Computed values

Re3MoS4Te4 [R3m, rhombohedral], Sb atom occupying a Te lattice site (Sb_Te) (next to 3 Re), on 1 of 8 sublattice sites
functional: r2SCAN
remark: doubtful: the average over energy may be far from the value at the Fermi level itself, and can even change the other way
N(E) within ~0.4 eV of E_F: 0.253 states/eV per atom